{"formula": "single W adatom on Ru(0001) with Mo in a quarter of its top layer", "xc": "r2SCAN+rVV10", "remark": "the added element's arrangement is assumed", "distance to the closest Ru atom at the transition state for the easiest surface hop [Å]": 2.25, "height h at the TS of the most favorable hop, above the top atom of the clean surface [Å]": 1.77, "Bader charge at the transition state of the lowest-barrier hop [e]": 0.27, "magnitude of the Hirshfeld atomic spin population N↑ − N↓ of the adatom at the easiest hop's saddle point [Bohr magnetons]": 0.00}
{"formula": "single Mn adatom on clean RuAl(110)", "xc": "rev-vdW-DF2", "minimum adatom–Ru distance in the ground-state adsorption geometry [Å]": 2.40, "adatom height at the lowest-energy site, relative to the outermost atom of the clean surface [Å]": 1.87, "QTAIM (Bader) charge at the minimum-energy site [e]": 0.33, "absolute value of the Hirshfeld-projected spin moment on the adatom, most stable site [Bohr magnetons]": 3.98}